{"formula": "HfO2", "sg": "Pca21", "case": "Ta on Hf's site next to Zr on Hf's site, charge 0, spin 1/2, about C1 symmetry, nucleus: Hf with 7 O at 2.04 to 2.24 Å, 3.5 Å from the atom with the most spin", "xc": "PBEsol on HSE06 geometries", "remark": "the electron may be partly the host's own", "atomic spin population (Voronoi partitioning) [electrons]": 0.005}
{"formula": "4H-SiC", "case": "Mg_Si-B_Si pair, 4H polytype, charge +1, spin 1, on the quasi-cubic site of Si and the quasi-cubic site of Si, about C1 symmetry, nucleus: C with 3 Si at 1.85 to 1.87 Å and 1 Mg at 2.15 Å, with the most spin", "xc": "r2SCAN on HSE06 geometries", "atomic spin population (Voronoi partitioning) [electrons]": 0.449}